First-principles data

Within r²SCAN-D4/SMD//B3LYP-D4, the aqueous cleavage of the Si-H bond of Si(SiH3)(OH)2-H (a cluster model of silicon) by water (helped by NH3) (3 further explicit waters, etchant at 1 mol/L, an alternative to the lowest path found, associative path) (remark: this method missed its lab check) is found to have a maximum Gibbs energy rise from the reactants or any minimum to a later transition state at 25 °C of 51.8 kJ mol⁻¹.
Within r2SCAN, an O atom (bonded to 3 In and 1 Zn; 3.85 Å from the defect) at an O vacancy holding one H (charge -1; as H on metal; the missing O was bonded to 4 In; nearest metals In at 1.9 Å, In at 2.1 Å, In at 2.4 Å, In at 2.9 Å and Ga at 3.5 Å) in amorphous In-Ga-Zn-O (In:Ga:Zn = 3:2:1) (remark: such values missed their lab check; a learned potential made the glass; it may ionize in a larger cell; metals trap two of the electrons, and in HSE06 such forms are almost never as stable as charge +1) is found to have a ¹⁷O quadrupole coupling constant (C_Q) of 3.37 MHz and an asymmetry η<sub>Q</sub> of the quadrupole coupling tensor of 0.38.
the reaction Hf(CpH)* → Hf* + CpH* on Hf/N-terminated HfN(100) was studied in optB88-vdW//rev-vdW-DF2 (remark: the same calculation in rev-vdW-DF2 missed its lab check; DFT didn't follow the whole path), where its activation energy from the adsorbed reactant equals 2.15 eV.
a lone Ni adatom at a square-microfaceted A step on Hf(0001) was studied in RPBE (remark: the same calculation in r2SCAN+rVV10 missed its lab check on metal adatoms; the program warned about an electronic state; the slab's magnetism may be an artefact), where its adatom binding energy at the foot of the step, relative to the free atom (negative if bound) equals -5.045 eV.
a Si dangling bond (backed by one Ge, one O and one Si) near the interface of HfO2/SiO2 on Si0.5Ge0.5(001) strained to Si (0.4 Å into the Si0.5Ge0.5 from interface 4, the lower (001) face of Si0.5Ge0.5 against SiO2, total charge 0, reaction: Si-H + H′2 → Si-H′ + HH′) was studied in RPBE (remark: one path at one site in one model; the same calculation in HSE06 missed its lab check), where its energy of the initial state with respect to a lone neutral passivated site and a free H<sub>2</sub> molecule equals 0.10 eV and its energy of the transition state with respect to a lone neutral passivated site and a free H<sub>2</sub> molecule equals 2.39 eV.
The calcium–fluorine complex (CaGa–FN) in wurtzite GaN (space group #186) (charge 0, spin 1/2, about C1 symmetry, nucleus: N with 4 Ga at 1.95 to 1.96 Å, 1.96 Å from the atom with the most spin) was studied in PBEsol on HSE06 geometries (remark: this charge is never the stable one), where its a<sub>iso</sub>(¹⁴N) equals 19.5 MHz, its ¹⁴N anisotropic hyperfine constant b (A∥ = a + 2b) equals 2.07 MHz, its C<sub>Q</sub>(¹⁴N) equals 0.08 MHz and its Voronoi atomic spin population ρ equals 0.047 electrons.
Iridium on the indium site (IrIn) in bixbyite In<sub>2</sub>O<sub>3</sub> (charge +3, spin 3/2, on the In site with 6 O at a mean 2.18 Å, about S6 symmetry, nucleus: Ir with 6 O at 1.93 Å, part of the defect and with the most spin) was studied in PBEsol on HSE06 geometries, where its Voronoi atomic spin population ρ equals 1.351 electrons.
Within binary-encounter-Bethe (BEB) theory on G0W0 levels//ωB97X-D3(BJ), gaseous Pt(CO)3(CNMe) (name: tricarbonyl(methyl isocyanide)platinum) (remark: not checked against measurements) is found to have a total electron-impact ionization cross section at 70 eV of 22.8 Å², a total electron-impact ionization cross section at 100 eV of 22.7 Å², a total electron-impact ionization cross section at 200 eV of 18.7 Å², a total electron-impact ionization cross section at 500 eV of 11.4 Å² and a total electron-impact ionization cross section at 1000 eV of 7.00 Å².
The zinc–vacancy complex (ZnAl–VO) in α-Al<sub>2</sub>O<sub>3</sub> (lowest formation energy configuration for each q) was studied in HSE06 (remark: the supercell may bias an open shell's anisotropy; not checked against measurements), where its hydrostatic strain-induced shift in formation energy for charge state q = 0 at ΔV/V = -1.5% equals 79 meV, its hydrostatic strain-induced shift in formation energy for charge state q = 0 at ΔV/V = +1.5% equals -86 meV, its E<sub>form</sub>(ε<sub>biax</sub> = -2%) − E<sub>form</sub>(ε<sub>biax</sub> = 0), (001) plane, q = 0 equals 149 meV, its E<sub>form</sub>(ε<sub>biax</sub> = +2%) − E<sub>form</sub>(ε<sub>biax</sub> = 0), (001) plane, q = 0 equals -218 meV, its change in defect formation energy at -1% strain under uniaxial stress along [100] for charge state 0, most favorable orientation equals -10 meV and its change in defect formation energy at +1% strain under uniaxial stress along [100] for charge state 0, most favorable orientation equals -71 meV.
Cobalt on the gallium site (CoGa) in zinc-blende GaP (space group #216) (total spin moment of 2 μB in the 0 charge state and 3 μB in the -1 charge state) was studied in r2SCAN (remark: depends on the cell's size; from an extrapolated curve; such barriers missed their lab check, and real ones can be far lower), where its hole capture barrier E<sub>b</sub> (classical, CCD, initial charge state q = -1) equals 0.10 eV.
Argon in an interstitial position (Ar<sub>i</sub>) in GaAl<sub>7</sub>N<sub>8</sub> (space group #8) (chemically ordered alloy, growth conditions giving the lowest formation energy, Δμ(Ar) = 0 eV with respect to elemental Ar) was studied in r²SCAN with HSE06 band edges (remark: a lower state may be missing; not checked against measurements), where its formation energy in the +1 charge state with the Fermi level at the valence band maximum equals 8.39 eV, its formation energy in the 0 charge state with the Fermi level at the valence band maximum equals 9.82 eV and its ΔH<sub>f</sub> (E<sub>F</sub> = E<sub>VBM</sub> + E<sub>g</sub>/2) equals 9.82 eV.
Within r²SCAN-D4/SMD//B3LYP-D4, the aqueous HfF<sub>3</sub>-OHf(OH)<sub>3</sub> + HF<sub>2</sub>⁻ reaction (Hf–O cleavage, HfO<sub>2</sub> cluster model) (3 extra explicit H2O, [etchant] = 1 M, incoming ligand coordinates to the metal first) (remark: this method missed its lab check; includes the metal's uptake of water; the metal may hold too few waters; forms with a further bridge, which can be much lower, were left out) is found to have a free energy of the product complex with respect to the isolated reactants at 25 °C of -186.6 kJ mol⁻¹.